First-principles data

PET-OMat-S (machine-learned potential) gives neutral antisite Sn on the Ir sublattice (Sn_Ir) in Sc3Ir2NiSn3 intermetallic (P31m, No. 157) (27-atom cell, from the pure elements) an E_f of 1.5 eV. vdW-DF-cx gives Pd5PtGeSi2 (Amm2, No. 38) a near-Fermi-level density of states (DOS, window half-width ≈ 0.2 eV) of 0.209 states/eV per atom. PET-OMAD-S (machine-learned potential) gives BaZn2InSn intermetallic (P4/nmm, No. 129) an incompressibility of 47 GPa. HSE06 hybrid DFT gives CdHg2Zn5S8 (P3m1) a calculated largest gap near E_F of 1.401 eV and a calculated occupied-unoccupied gap of 1.401 eV. r2SCAN meta-GGA predicts that Ti2ZnAl3 intermetallic (P2/m, No. 10) has a unit cell dimension a of 3.862 Å, a unit cell dimension b of 3.993 Å, a c of 6.322 Å, a volumetric mass density of 4.329 g/cm3, a mean distance to the closest neighbouring atom of 2.733 Å and an average bond length from Al to its 12 closest atoms of 2.798 Å. N12 gives Ba2PtZn2 intermetallic (C2/m, No. 12) a near-Fermi-level density of states (DOS, window half-width ≈ 0.4 eV) of 0.646 states/eV per atom. SevenNet-0 (machine-learned potential) gives Sc2Pd2Ga intermetallic (Immm, No. 71) an average volume per atom of 19 Å³ per atom. r2SCAN meta-GGA predicts that a neutral Ga vacancy (site 2 of 3) in Ga3BN2P2 (P3m1) (32-atom cell) (remark: doubtful: the result may have an error that comes from the set-up or the analysis) has an average outward relaxation of the first-neighbor shell around the defect of 0.069 Å. r2SCAN meta-GGA predicts that the (010) surface of YPt2In (P21/m) (4.4 Å film) has a mean distance to the closest neighbouring atom of 2.649 Å, a height difference between the highest and lowest nuclei in the film of 2.369 Å and a min. internuclear distance of 2.624 Å. DFT-LDA predicts that AgCd2AlTe4 (I-42m) has an average volume per atom of 31 Å³ per atom. MACE-MPA-0 (machine-learned potential) predicts that Np2TaRh9 intermetallic (P-3m1, No. 164) has a VRH shear modulus G of 83.45 GPa, an E_Hill of 222.6 GPa, a maximum zone-centre phonon frequency ω_max of the modelled cell of 218.1 cm^-1, a formation energy referenced to the Pm-3m phases of NpRh3 and TaRh3 of 31.83 meV atom⁻¹, an isotropic Poisson ratio (VRH) of 0.334 and a longitudinal sound speed in the polycrystalline material of 4.921 km/s. r2SCAN+D3(BJ) predicts that K incorporated on the Sr sublattice (K_Sr) (site 2 of 2) in Bi2Sr3S4Te2 (R-3m, No. 166) (1 in 9) (remark: doubtful: the moment doesn't fit the electron count, so bands are partly filled on this k-mesh) has a calculated largest gap near E_F of 1.286 eV and a calculated occupied-unoccupied gap of 0.000 eV. r2SCAN meta-GGA predicts that strontium platinum palladium oxide (SrPtPdO6) (P312, No. 149) has a unit cell dimension a of 5.207 Å, a c of 5.348 Å, a volumetric mass density of 6.415 g/cm3, a mean distance to the closest neighbouring atom of 2.020 Å and a min. internuclear distance of 1.956 Å. HSE06 hybrid DFT predicts that the (11-20) facet of niobium gold carbide (Nb2AuC) (R3m, No. 160) (7.8 Å film) (remark: doubtful: it includes the strain energy of another functional's geometry) has a surface formation energy of 2.4 J/m2. DFT (PBEsol) gives the (100) surface of RuCo2CuAl4 (I4/mmm) (5.9 Å film) a calculated energy gap of 0.0 eV. SevenNet-l3i5 (machine-learned potential) predicts that chromium cobalt iridium carbide (Cr2CoIrC) (C2/m, No. 12) has a transverse wave speed c_T in a polycrystalline solid of 2.810 km/s and an elastic-constant Debye temperature T_D of 421.9 K.